[DFT (r2SCAN)] C40 TaSi2(0001) surface: adsorption energy of whole H2 in r2SCAN = -0.59 eV